According to HSE06-D3(BJ)//r2SCAN+rVV10, the etch step Cl2(g) → Cl (on a further Si) + Cl (on the site's own Si and its neighbour H), with the surface's Si-H (the named bond) parted (the first reaction of Cl2 near the Si-H end group's bond of (*Si)(*SiH)2SiH) on Si(110) with a monolayer of H (one on each outermost Si atom) (1.25 nm² cell) (remark: not checked against measurements) has an E_ads of the reactant (negative if bound) of -0.19 eV and a relative energy of the product (separated reactants = 0) of -0.43 eV.
According to r2SCAN-D4//PBE0-D3(BJ), the gas-phase reaction SeH(NEtMe) → SeH(NHMe) + C2H4 (remark: not checked against measurements) has a reaction enthalpy change, ΔH_rxn (298 K) of 90.8 kJ mol⁻¹.
According to CCSD(T)//ωB97X-D3(BJ), the PF3⁻ + Pt DEA channel of gaseous Pt(PF3) (remark: not checked against measurements; includes a large, rough spin-orbit shift; a ground state's spin is unsure) has a thermochemical threshold E_th(0 K) of 3.46 eV.
At the rev-vdW-DF2 level, MoO2F adsorbed on the Mo (110) facet (remark: this method missed its lab check) shows an E_ad (negative = bound) of -5.31 eV and a formation energy referenced to solid Mo and gas-phase HF, H2O and H2 of -3.46 eV.
At the ωB97X-D3(BJ) level, NbBr5 + AlCl3 → NbBr4Cl + AlBrCl2 (gas-phase ligand exchange) shows a new Nb–Cl bond length in the first product of 2.30 Å, a MBO(Nb–Cl) for the new bond in the first product of 1.14, a Hirshfeld atomic charge of niobium in product 1 of 0.63 e, a r(Al–Br) for the bond formed in the second product of 2.22 Å, a Mayer bond index for the Al-Br bond formed in the second product of 1.27 and a net charge on Al in the second product from Hirshfeld population analysis of 0.51 e.
According to r2SCAN-D4/SMD//B3LYP-D4 with 12 explicit outer waters, the reaction [In(H2O)6]³⁺ + I⁻ ⇌ [InI(H2O)5]²⁺ + H2O in aqueous solution (remark: the same calculation in ωB97M-V/SMD missed its lab check; the method's mean absolute error on like measurements is 1.9 log units) has a log10 of the complex formation constant at 25 °C of 2.2.
According to r2SCAN, an O atom (bonded to 2 In and 2 Zn; 2.94 Å from the defect) at an O vacancy (charge 0; the missing O was bonded to 3 In; nearest metals In at 1.8 Å, In at 1.9 Å, In at 2.7 Å, Zn at 3.0 Å and Zn at 3.3 Å) in amorphous In-Zn oxide (In:Zn = 1:1) (remark: not checked against measurements; a learned potential made the glass; with the core hole its sign may differ) has an initial-state O 1s core-level binding energy shift relative to the O average in the defect-free film of -0.01 eV and a ΔE_B(O 1s, initial state) with respect to the same site in the defect-free cell of 0.14 eV.
At the rev-vdW-DF2 level, the band of the Al-F stretch of F bonded to Al (mixed with the motion of the slab's own bonds; the higher in wavenumber of 2 such; one mode per cell) on fluorinated α-Al2O3(1-102), with 8.2 terminal F and 8.2 bridging F per nm² (1.2 nm² cell) (remark: such values missed their lab check in r2SCAN+rVV10) shows a harmonic normal-mode frequency of 913 1/cm.
At the RPBE//rev-vdW-DF2 level, the reaction CH3NCH2* → CH3NCH* + H* on Al-terminated θ-CuAl2(001) shows an activation energy (E_a) relative to the adsorbed reactant state of 1.17 eV and a TS energy vs. gas-phase reactant of -0.39 eV.
According to ωB97M-V//ωB97X-D3(BJ), the gas-phase dissociation SiF(NMe2)3 → Si(NMe2)3 + F (remark: not checked against measurements) has a dissociation energy at 0 K of 7.08 eV.
According to HSE06-D3(BJ)//r2SCAN+rVV10, the etch step HF(g) → F (on 1 Hf) + H (on 1 O) (HF splitting its H-F bond, starting over Hf and O) on a-HfO2 with 6.7 F/nm² (1.19 nm² cell) (remark: not checked against measurements; one patch of a glass that a learned potential made; the surface is metastable, as it has a lower form) has a reactant adsorption energy before reaction (negative means binding) of -0.51 eV, an energy of reaction, separated reactants to product of -1.13 eV and an energy of reaction ΔE_r for the same dissociation to the most energetically favorable product found (referenced to separated reactants, bonding not necessarily as written) of -1.16 eV.
According to a collision-limit estimate on r2SCAN-D4//PBE0-D3(BJ), the gas-phase reaction [Sn(NMe2)2]2 → 2 Sn(NMe2)2 (remark: not checked against measurements) has an upper limit of log10 k∞ (k∞ in s⁻¹) at 200 °C of 6.7, an upper limit of log10 k∞ (k∞ in s⁻¹) at 300 °C of 9.0 and an upper limit of log10 k∞ (k∞ in s⁻¹) at 400 °C of 10.6.